Calculated properties

BaSrZrTiO6 (No. 216) | PBEsol+U (remark: doubtful: it includes the strain energy of another functional's geometry) | ΔH_mix relative to Ba2ZrTiO6 (Fm-3m) and Sr2ZrTiO6 (Fm-3m): 3.570 meV per atom